formula; symmetry; method; remark; mean electron effective mass [m_e]
InGa₆P₅As₂; #160; GGA-PBEsol; -; 0.08
Sc₄In₃N₇; #166; vdW-DF2; -; 0.40
Au₂CdHfSe₂Te₂; #42; AM05; -; 0.27
Sc₃AsSe₃Te₃; #160; rVV10; -; 0.70
Au₂TiF₆; #162; AM05; -; 0.74
LiSrP; P4/nmm; DFT-LDA; doubtful; 0.17
SrPdH₂; #166; r2SCAN meta-GGA; -; 0.27
ordered Ba₀.₇₅Sr₀.₂₅C₂; #5; GGA-PBEsol; -; 0.55